Simulation summary

Calculations on a K_i-C_Si pair in quartz (SiO2) [P3221, #154] (charge +1, C1 symmetry, local vibrational mode: the 2nd highest of 4, in a phonon gap) with PBEsol at r2SCAN's lattice (remark: its lab check passed, but had no case like this; may depend on the cell's size and k-points) yield an ω_harm of 955 cm⁻¹.

With HSE06 at r2SCAN's lattice, we obtain for a N_i-Bi_Si pair in Si-I (charge +1, Cs symmetry, local vibrational mode: the 2nd highest of 3) an ω_harm (64-site cell, 1 k-point) of 787 cm⁻¹.